Within DD-PBE0 on HSE06 geometries, gold substituting for tin in rutile SnO2 (space group P4_2/mnm) (charge state -1, spin S = 1, roughly D2h local symmetry) (remark: the ground state is unsure) is found to have a net spin on all the Au atoms of 1.02 electrons, a net spin on all the O atoms of 0.95 electrons and a net spin on all the Sn atoms of 0.03 electrons.